Computed values

[rev-vdW-DF2] NH2/H-terminated AlN(10-10) (one NH2 on each surface Al, one H on each surface N), band of the symmetric N-H stretch of NH2 bonded to Al and Hf (one mode per cell) at the reacting site before the step N-H* + N-Hf(NH2)3* → (N)2Hf(NH2)2* + NH3 (earlier: HfCl4 binds at N-H and loses Cl as HCl, then NH3 replaces the grafted group's Cl with NH2, releasing HCl (three times)), lateral cell size 0.9 nm²: mean length of the stretching bonds = 1.029 Å
[LDA on PBEsol geometries] CuAl2 (I4/mcm), Pd randomly substituted for Cu, concentration 9% on the copper sublattice, 2.9 per 100 sites overall: density of states at the Fermi level = 0.34 states/(eV atom)
[r2SCAN] 3C-SiC (F-43m) with Ti on 6.25% of the C sites (3.0×10²¹ cm⁻³), periodic array of neutral dopants, at the undoped r2SCAN lattice, site symmetry 3m, no spin-orbit coupling (remark: not checked against measurements; the valence band edge is ill-defined): calculated mean energy of the lowest impurity band in the gap (above the valence band edge) = 1.06 eV, calculated bottom of the lowest impurity band in the gap (above the valence band edge) = 0.80 eV, calculated top of the lowest impurity band in the gap (above the valence band edge) = 1.38 eV, filling of the lowest impurity band in the gap = 100 %, share on Ti of the lowest impurity band in the gap = 45 %, share on Ti's neighbors of the lowest impurity band in the gap = 23 %
[DD-r²SCAN] ZB InP, V(In)–Se(P) complex, most stable configuration of each charge state (remark: the spin is unsure): relaxation volume (charge 0) = -4.4 Å³, slope of the formation energy with tensile biaxial strain in the (001) plane (charge 0, minimum over orientations) = 1 meV/%, slope of the formation energy with tensile biaxial strain in the (001) plane (charge 0, maximum over orientations) = 26 meV/%, slope of the formation energy with tensile strain under uniaxial stress along [110] (charge 0, minimum over orientations) = -16 meV/%, slope of the formation energy with tensile strain under uniaxial stress along [110] (charge 0, maximum over orientations) = 21 meV/%
[HSE06] gallium dangling bond bonded to three N with Mg substituted for the gallium atom, near the interface of SiO2 on the polar faces of GaN, 0.6 Å into the GaN from its (0001) gallium-face interface with SiO2 (interface 1) (remark: one site in one model; a hybrid's energy for a metal is a doubtful reference; not checked against measurements): passivation reaction energy (negative if exothermic) exchanging atoms with hcp Mg and α-Ga (Fermi level at mid-gap of GaN) = -0.57 eV
[ωB97X-D3(BJ)] the reactant complex of the gas-phase protolysis V(N(CH3)2)4 + CH3OH → V(N(CH3)2)3(CH3O) + HN(CH3)2, doublet: V-N distance (bond that the reaction breaks) = 1.89 Å, V-N Mayer bond order (bond that the reaction breaks) = 0.82, H-O distance (bond that the reaction breaks) = 0.98 Å, H-O Mayer bond order (bond that the reaction breaks) = 0.91, V-O distance (bond that the reaction forms) = 3.90 Å, V-O Mayer bond order (bond that the reaction forms) = 0.02
[ωB97M-V/SMD//B3LYP-D4] Si-Cl bond scission by H3PO4 in the halogen-etched Si model cluster Si(SiH3)3-Cl in water, 1 M etchant, 3 more waters treated explicitly, associative channel (remark: this method missed its lab check; the change with temperature is unreliable; rough, as its top isn't a saddle): Gibbs energy barrier at 80 °C (largest rise from the reactants or any minimum reached first) = 64.5 kJ/mol, log10 of the Eyring rate per bond in s⁻¹ (80 °C, 1 mol/L of etchant) = 3.3, Gibbs energy barrier at 160 °C (largest rise from the reactants or any minimum reached first) = 82.1 kJ/mol, log10 of the Eyring rate per bond in s⁻¹ (160 °C, 1 mol/L of etchant) = 3.1
[PBE0-D3(BJ)//ωB97X-D3(BJ)] gas-phase dissociative electron attachment e⁻ + CrCp(OH) → CrCp⁻ + OH (remark: not checked against measurements): thermochemical threshold energy at 0 K = 3.44 eV
[r2SCAN] amorphous GaZnO_x (Ga/Zn = 1/5), Zn atom (bonded to 3 O and 1 H; to 4 O without the defect; 1.79 Å from the defect) at an O vacancy holding one H (charge +1; as H on metal; the missing O was bonded to 1 Ga and 2 Zn; nearest metals Ga at 1.8 Å, Zn at 1.9 Å, Zn at 2.4 Å, Zn at 3.3 Å and Zn at 3.6 Å) (remark: not checked against measurements; a learned potential made the glass; without the cell's charged background, about 0.2 eV higher per unit of positive charge; with the core hole its sign may differ): initial-state Zn 1s binding-energy shift (relative to its element's mean in the defect-free film) = 0.69 eV, initial-state Zn 1s binding-energy shift (relative to the same atom without the defect) = 1.14 eV
[LAK on r²SCAN geometries] amorphous InGaZnO_x (In/Ga/Zn molar ratio 3/1/1), O atom (bonded to 3 In and 1 Ga; 2.74 Å from the defect) at interstitial H (charge +1; as a hydroxyl; nearest metals In at 2.5 Å, Ga at 2.6 Å, In at 2.7 Å, In at 2.7 Å and In at 2.7 Å) (remark: such values missed their lab check; a learned potential made the glass): quadrupole coupling C_Q of ¹⁷O = 2.22 MHz
[HSE06] regular O atom (as a self-trapping site) near the interface of amorphous Al2O3 on amorphous InGa3Zn2O8, 1.9 Å deep in the a-Al2O3 layer measured from interface 2, bonded to 2 Al (remark: one site in one model): net spin moment (charge state 0) = 0.00 μB
[B3LYP-D4/C-PCM] the aqueous cleavage of the Si-N bond of Si(OH)3-NHSiF3 (a cluster model of silicon nitride) by OH⁻, 3 further explicit waters, etchant at 1 mol/L, associative path (remark: this method missed its lab check; ωB97M-V's Si-N barriers are far below those from measured etch rates): Gibbs energy rise at 25 °C (between the two points that set ωB97M-V's barrier) = 74.0 kJ/mol
[r²SCAN+rVV10 on r²SCAN geometries] bare wz-ZnO(10-10), recoil ejection of Zn from the surface, Zn bound to the surface by 3 Zn-O bonds and 0.34 Å lower than the top atom of the slab, kicked 50° off the outward normal along a random unobstructed azimuth, 1.34 nm² lateral cell, 0 K (remark: not checked against measurements): frozen-atom removal energy (to take neutral Zn far away with every atom frozen) = 6.67 eV
[ωB97M-V/SMD//B3LYP-D4] cleavage of the Sn–O bond by H3PO4 in water for the Sn(OH)3-OSn(OH)3 cluster model of SnO2, 1 M etchant, 6 more waters treated explicitly, bond from the metal to the incoming group forms first (remark: this method missed its lab check; the change with temperature is unreliable; the metal has fewer neighbors than in many solids, so may react far more easily than its film; the metal may hold too few waters; ωB97M-V's barriers on metals are below measured ones; forms with a further bridge, which can be much lower, were left out): Gibbs energy barrier at 80 °C (largest rise from the reactants or any minimum reached first) = 64.2 kJ/mol, log10 of the Eyring rate per bond in s⁻¹ (80 °C, 1 mol/L of etchant) = 3.4, Gibbs energy barrier at 160 °C (largest rise from the reactants or any minimum reached first) = 63.7 kJ/mol, log10 of the Eyring rate per bond in s⁻¹ (160 °C, 1 mol/L of etchant) = 5.3
[r²SCAN+rVV10] hydroxylated monoclinic ZrO2(001), with 7.5 bridging OH per nm², reaction O-TiCl3* + H2O → O-TiCl2(OH)* + HCl (co-reactant's ligand exchange; following O-H* + TiCl4 → O-TiCl3* + HCl; the grafted Ti is bonded to two O and one OH of the surface), 1.07 nm² cell: zero-point correction to the activation barrier (from the adsorbed state) = -0.04 eV, zero-point correction to the transition-state energy (relative to the separated reactants) = 0.08 eV, zero-point correction to the adsorption energy before reaction = 0.12 eV, zero-point correction to the reaction energy (from the separated reactants to the separated products) = -0.04 eV
[r2SCAN] hafnon (HfSiO4), Si(Hf) defect, total magnetic moment 1 μB for q = -1 and 0 μB for q = -2 (remark: this method missed its lab check): transition level above valence band (-1/-2) = 4.75 eV, transition level below conduction band (-1/-2) = 1.24 eV
[RPBE] Ti2AlC (P63/mmc), MAX phase, [2-1-10] uniaxial tension, transverse stresses relaxed (remark: not checked against measurements): engineering tensile strain at the peak stress = 20 %
[rev-vdW-DF2//r²SCAN+rVV10] hydroxyl-covered β-Ga2O3(010) surface bearing 5.8 terminal and 5.8 bridging OH groups nm⁻², reaction O-Sn(iPr)(NMe2)2* + H2O → O-Sn(iPr)(NMe2)(OH)* + HNMe2 (co-reactant's ligand exchange; following O-H* + Sn(iPr)(NMe2)3 → O-Sn(iPr)(NMe2)2* + HNMe2; the grafted Sn is bonded to one O and two OH of the surface), 1.37 nm² slab cell (remark: r2SCAN+rVV10 missed its lab check on barriers; a barrierless path may exist; a higher saddle may lie on the way; other bonds change too; the barrier may be largely the molecule's release from another site; the path ends above the lowest product, and the step's own rise may be far lower; the reference surface relaxed to a lower form): overall barrier (largest rise from any state to a later one, desorption included) = 0.88 eV
[binary-encounter-Bethe (BEB) theory on Hartree-Fock orbitals with an ωB97M-V threshold] gaseous Co(iPr-amd)2, name: bis(N,N'-diisopropylacetamidinato)cobalt (remark: not checked against measurements; its ionization threshold is unsure): peak total electron-impact ionization cross section = 51.0 Å², electron energy at the peak of the ionization cross section = 80 eV
[ωB97X-D3(BJ)] gas-phase protolysis Co(Me-amd)2 + N2H4 → Co(Me-amd)(NH2NH) + HMe-amd, HMe-amd: N,N'-dimethylacetamidine, Me-amd: N,N'-dimethylacetamidinate: Co-N distance (reacting bond in the first reactant) = 2.03 Å, Co-N Mayer bond order (reacting bond in the first reactant) = 1.08, Hirshfeld charge on the Co in the first reactant = 0.37 e, H-N distance (reacting bond in the second reactant) = 1.02 Å, H-N Mayer bond order (reacting bond in the second reactant) = 0.99
[HSE06 on r²SCAN+rVV10 geometries] polar orthorhombic (Pca21) ZrO2 with uncompensated vacancies on 3.12% of the O sites, (111) film at -2% biaxial strain, Zr32O62 cell, uniform polarization reversal with oxygen crossing the cation planes, through Pbcm: calculated band gap (at the transition state) = 2.54 eV
[optB86b-vdW on r²SCAN geometries] Ti3SiC2 (P63/mmc), Sn(C) defect (remark: not checked against measurements): solution energy (against bulk Sn and diamond) = 7.11 eV
[HSE06] HfZrO4 (Pc), W(Hf)–Al(Zr) complex, polar orthorhombic phase, Hf and Zr in alternate (001) planes, charge -3, spin 1, about C1 symmetry, nucleus: O with 1 Hf at 2.03 Å, 1 Zr at 2.08 Å and 1 W at 2.10 Å, 2.1 Å from the atom with the most spin: isotropic ¹⁷O hyperfine coupling a = 3.22 MHz, axial ¹⁷O hyperfine coupling b (A∥ = a + 2b) = 2.40 MHz, net spin on the atom (in its Voronoi cell) = 0.072 electrons, net s spin on the atom (in its PAW sphere) = -0.001 electrons, net p spin on the atom (in its PAW sphere) = 0.013 electrons
[r2SCAN] amorphous GaZnO_x (Ga/Zn = 2/1), 13 O atoms (those within 4 Å of the defect) at an O vacancy (charge +2; the missing O was bonded to 2 Ga and 1 Zn; nearest metals Ga at 2.0 Å, Ga at 2.3 Å, Zn at 2.5 Å, Ga at 3.1 Å and Ga at 3.4 Å) (remark: not checked against measurements; a learned potential made the glass; includes a lasting rearrangement of the glass; without the cell's charged background, about 0.2 eV higher per unit of positive charge): mean initial-state O 1s binding-energy shift (relative to the same atoms without the defect) = 0.21 eV
[rev-vdW-DF2//r²SCAN+rVV10] GaF3 bulk (R-3c), etch reaction GaF3(s) + CH3CN(g) → GaF3(CH3CN)(g) (remark: only r2SCAN+rVV10 has a lab check's verdict): overall reaction energy per atom removed = 1.12 eV
[r²SCAN-D4/SMD//B3LYP-D4] the aqueous oxidation of the Si-Si bond of SiH(OSiH3)(SiH3)-SiH3 (a cluster model of silicon's native oxide) by H2O2 with F⁻, 3 further explicit waters, etchant at 1 mol/L, its parts already together, multistep oxidation (remark: this method missed its lab check; the change with temperature is unreliable): log10 of the Eyring rate per bond in s⁻¹ (80 °C, 1 mol/L of preassociated etchant) = 4.8
[DD-PBE0 on HSE06 geometries] α-Al2O3 (R-3c), Be(Al) defect, charge +2, spin 3/2, about C3 symmetry, nucleus: O with 4 Al at 1.87 to 2.03 Å, 2.47 Å from the atom with the most spin, mean of 3 alike: isotropic ¹⁷O hyperfine coupling a = -7.10 MHz, axial ¹⁷O hyperfine coupling b (A∥ = a + 2b) = -7.16 MHz, quadrupole coupling eQVzz/h of ¹⁷O = -0.94 MHz, net spin on the atom (in its Voronoi cell) = 0.120 electrons
[HSE06] Ge4SeS3 (P-1), Ta(Ge) defect, ordered alloy, Wyckoff site 2i with 3 S neighbors at an average distance of 2.44 Å, chemical potentials of the pure elements (remark: a hybrid suits this metal reservoir poorly; not checked against measurements): formation energy with Fermi level at valence band top (charge -1) = 1.59 eV, formation energy with Fermi level at valence band top (charge -2) = 3.10 eV
[r²SCAN+rVV10] α-cristobalite SiO2(101) slab bearing 4.9 single silanols (≡Si-OH) per square nanometer of surface, band of the O-H stretch of weakly hydrogen-bonded OH bonded to Si (one mode per cell) at the reacting site before the step O-SiMe3* + GaMe3 → O-GaMe2* + SiMe4 (earlier: SiMe3(NMe2) binds at O-H and loses NMe2 as HNMe2), lateral cell size 1.6 nm² (remark: such values missed their lab check in r2SCAN+rVV10): harmonic wavenumber = 3760 cm-1, harmonic wavenumber with D in place of H = 2739 cm-1
[optB88-vdW//rev-vdW-DF2] reaction Cu(hfac)(vtms)* → Cu(vtms)* + hfac* on Al/Cu-terminated η2-CuAl(001) (axes b < c < a), hfac: hexafluoroacetylacetonate, vtms: vinyltrimethylsilane, SiC5H12 (remark: this method puts whole depositions too far uphill): reaction energy (each species adsorbed separately) = -0.34 eV
[PBEsol] LiTaO3 (R3c), LiNbO3-type structure, in biaxial tension in (11-20), equal strains in the plane, free along its normal (remark: not checked against measurements; the structure may change to another form before the highest stress; in r2SCAN an instability sets in before the peak): ideal biaxial strength (first peak of the true stress) = 16.4 GPa, engineering biaxial strain at the peak stress = 15 %
[PBEsol on HSE06 geometries] Si3N4 on the polar planes of GaN, N vacancy (charge +3; 3.3 Å into the GaN from the interface at the N face (000-1) of GaN; nearest its centre are Ga at 2.4 Å, Ga at 2.4 Å and Ga at 2.4 Å) in a stack (remark: atoms' shifts narrowly missed their lab check; one small model of the interface): initial-state N 1s binding-energy shift caused by the defect (mean over 2 atoms 3.3 Å from the defect's centre, the 3rd highest in value of 3 sorts there) = 1.15 eV, initial-state N 1s binding-energy shift caused by the defect (one atom 3.3 Å from the defect's centre, the 2nd highest in value of 3 sorts there) = 1.19 eV, initial-state N 1s binding-energy shift caused by the defect (mean over 2 atoms 3.3 Å from the defect's centre, the highest in value of 3 sorts there) = 1.29 eV, initial-state Ga 2p binding-energy shift caused by the defect (one atom 3.3 Å from the defect's centre) = 1.16 eV, initial-state N 1s binding-energy shift caused by the defect (one atom 3.5 Å from the defect's centre) = 1.18 eV